crystal; space group; functional; remark; result
Sr2PdAg3Ga4; P-4m2; DFT-r2SCAN; -; "principal component of the electric field gradient at the strontium site 0.39 ×10²¹ V/m²; asymmetry parameter η of the Sr EFG tensor 0.07; magnitude of the Sr quadrupole coupling constant 2.86 MHz; max. NQR freq. (Sr) 0.477 MHz; principal component of the electric field gradient at the palladium site 4.09 ×10²¹ V/m²; asymmetry parameter η of the Pd EFG tensor 0.00"
MnSn2TeO8; Cmmm, #65; DFT-HSE06; -; largest unsigned sphere-projected magnetic moment among manganese sites 4.12 μ_B
Sr2Rh3PtAs4; P-4m2; DFT-r2SCAN; -; "ε2^inter(3 eV) 6.5; ε2^inter(5 eV) 7.3"
CrMnFeAs; F-43m, #216; DFT-r2SCAN; -; "ħω_p (intraband, unscreened) 1.78 eV; ħω of the lowest plasmon 20.57 eV; solar absorptance αs (opaque) 48 %; T_lum (film thickness 10 nm) 19 %; interband ε2 averaged over 800–2500 nm 21"
BaGeTe3; C2/m, #12; r2SCAN+rVV10 shifted to the HSE06 gap; -; "theoretical excess of the optical onset over the energy gap 0.31 eV; direct absorption edge (α = 10 μm⁻¹) 1.63 eV; direct absorption coefficient at 589 nm 22 per μm; theoretical maximum power conversion efficiency of a 0.5 μm thick solar cell from direct absorption 26.0 %"
C12H8Br2S; Pc; r2SCAN+rVV10; -; occupied Br 4p band center relative to the valence band maximum -3.57 eV
Sc3BC3; Cmcm, #63; DFT-r2SCAN; -; cell volume per atom 12 Å³/atom
RbK2CdCl5; Immm; DFT-HSE06; -; theoretical bandgap 5.0 eV
Ta4Mn2Si5; Ibam; DFT-r2SCAN; -; "Drude plasma frequency 2.06 eV; vF,rms 2.51 ×10⁵ m/s; product of electrical resistivity ρ and carrier mean free path λ 31.4 ×10⁻¹⁶ Ω m²; smallest principal plasma frequency 1.28 eV; highest plasma frequency ωp in any direction 2.37 eV; ρλ along the most favorable axis 23.7 ×10⁻¹⁶ Ω m²"
ABW-type RbAlSiO4; -; DFT-r2SCAN; -; "average net Bader charge per Rb atom 0.89 e; average net Bader charge per Al atom 2.58 e; average net Bader charge per Si atom 3.34 e; average net Bader charge per O atom -1.70 e"
BiSF; Pnma, #62; r2SCAN shifted to the HSE06 gap + spin-orbit coupling; -; "theoretical excess of the optical onset over the energy gap 0.12 eV; direct absorption edge (α = 10 μm⁻¹) 2.54 eV; direct absorption coefficient at 589 nm 0.00 per μm; theoretical maximum power conversion efficiency of a 0.5 μm thick solar cell from direct absorption 15.2 %"
BaSr3Pd; Pm-3m, #221; DFT-r2SCAN; -; cell volume per atom 47 Å³/atom
V6CoIr; Pm-3; DFT-r2SCAN; -; abs(m_spin) on Co (SOC) 0.75 μ_B
Rb2CaCdSb2; Ibam, #72; r2SCAN + spin-orbit coupling; -; "hole-band spin splitting 0.00 meV; linear spin-splitting coefficient for holes 0.00 eV Å; spin splitting ΔCB 0.00 meV; CB spin-splitting coefficient α 0.00 eV Å"
K2LiInMo3O12; P21, #4; DFT-r2SCAN; -; "Mo 4d orbital occupancy per atom 3.4; occupied Mo 4d band center relative to the valence band maximum -3.25 eV; O 2p orbital occupancy per atom 4.8; occupied O 2p band center relative to the valence band maximum -1.59 eV"
Mg2CdSe3; Cc; r2SCAN+rVV10; -; bulk modulus 52 GPa
Sc4Ru2CuZn; R-3m; DFT-r2SCAN; metallic, and in good metals electrons carry most of the heat; "bulk/shear modulus ratio 2.76; longitudinal sound velocity 5.35 km s⁻¹; sound velocity vT (shear mode) 2.64 km s⁻¹; average sound speed v_avg 2.96 km s⁻¹; T_Debye 344 K; minimum lattice thermal conductivity 0.90 W/mK"
La8PdIn2; Immm, #71; DFT-r2SCAN; -; worst-axis ρ0λ 31.8 ×10⁻¹⁶ Ω m²
Heusler Pd2MnGe; -; DFT-r2SCAN; -; bulk modulus 148 GPa
La5SnTe4; I4/m; r2SCAN+rVV10; -; "Drude plasma frequency 3.74 eV; vF,rms 5.95 ×10⁵ m/s; product of electrical resistivity ρ and carrier mean free path λ 21.9 ×10⁻¹⁶ Ω m²; smallest principal plasma frequency 3.58 eV; highest plasma frequency ωp in any direction 4.03 eV; ρλ along the most favorable axis 18.8 ×10⁻¹⁶ Ω m²"
Cu2Sb2S5; C2/m, #12; r2SCAN+rVV10; -; "average net Bader charge per Cu atom 0.63 e; average net Bader charge per Sb atom 1.21 e; average net Bader charge per S atom -0.73 e"
Hf2ZrSe; Cmcm, #63; DFT-r2SCAN; -; "abs. cross section per particle volume (small sphere in water, 400–700 nm) 14 μm²/μm³; abs. cross section per particle volume (small sphere in water, 700–1350 nm) 4.3 μm²/μm³"
Pt3Bi2Se2; I213, #199; DFT-r2SCAN; -; "Se 4p orbital occupancy per atom 4.4; mean energy of the filled selenium 4p states measured from the Fermi level -4.03 eV"
YCuSn; Pnma, #62; DFT-r2SCAN; -; "ε2^inter(0.5 eV) 29; ε2^inter(0.75 eV) 22; ε2^inter(1 eV) 21; ε2^inter(1.25 eV) 19; ε2^inter(1.5 eV) 26; ε2^inter(2 eV) 18"
La2Ce2O7; Fd-3m, #227; DFT-r2SCAN; -; "electron DOS effective mass 37 m_0; effective density of states at the conduction band edge at 300 K 5.6e+21 cm^-3; CB1–CB2 separation 0.00 eV; valence-band hole effective mass 4.4 m_0; hole density-of-states effective mass 12 m_0; valence band effective density of states Nv at 300 K 1.1e+21 cm^-3"
LiScNpS4; Imma, #74; DFT-r2SCAN; -; ΔE to next VB (same spin) 0.01 eV
CoPtTe4; P2/m; r2SCAN+rVV10; -; "Co–Te nearest-neighbor distance 2.55 Å; Pt–Te nearest-neighbor distance 2.67 Å"
Y4Ga3Al; Pmm2, #25; DFT-r2SCAN; -; "Al 3p orbital occupancy per atom 2.4; mean energy of the filled aluminum 3p states measured from the Fermi level -1.77 eV"
TiCu2Ga3; Cmmm, #65; DFT-r2SCAN; -; "Drude plasma frequency 5.19 eV; vF,rms 6.27 ×10⁵ m/s; product of electrical resistivity ρ and carrier mean free path λ 12.6 ×10⁻¹⁶ Ω m²; smallest principal plasma frequency 3.25 eV; highest plasma frequency ωp in any direction 6.65 eV; ρλ along the most favorable axis 7.35 ×10⁻¹⁶ Ω m²"
Ca3Au3Si; C2/m, #12; DFT-r2SCAN; -; "average net Bader charge per Ca atom 1.41 e; average net Bader charge per Au atom -1.40 e; average net Bader charge per Si atom -0.03 e"
Sr2Ag5Ga5; Pmmm, #47; DFT-r2SCAN; -; "orbital-resolved DOS at EF for Sr 4d (eV⁻¹ per Sr atom) 0.48; orbital-resolved DOS at EF for Ag 4d (eV⁻¹ per Ag atom) 0.054; orbital-resolved DOS at EF for Ga 4s (eV⁻¹ per Ga atom) 0.057; orbital-resolved DOS at EF for Ga 4p (eV⁻¹ per Ga atom) 0.40"
Ba6PoO8; Fm-3m, #225; DFT-r2SCAN; -; effective mass of electrons 0.73 m_0